Computed values

compound & system & theory & remark & stable charge with the Fermi level at the VBM of orthorhombic Hf0.5Zr0.5O2 [e] & stable charge with the Fermi level at the CBM of orthorhombic Hf0.5Zr0.5O2 [e] \\
\hline
V_O near the orthorhombic Hf$_{0.5}$Zr$_{0.5}$O$_2$(100)/amorphous Al$_2$O$_3$ interface & d = 1.9 Å from interface 2 into a-Al$_2$O$_3$, local coordination 3 × Al & HSE06 & one site in one model; shallow levels aren't counted; a lower structure may be missing & 2 & 0.00 \\
oxygen interstitial near the interface between orthorhombic Hf$_{0.5}$Zr$_{0.5}$O$_2$(100) and amorphous SiO$_2$ & located 0.5 Å inside the amorphous SiO$_2$ layer from interface 2, coordinated by 1 O + 1 Zr at charge 0 and by 1 Hf + 1 Si + 1 Zr at charge -2 & HISS & one site in one model; shallow levels aren't counted; the defect moves or rebonds away from this site & 0.00 & -2 \\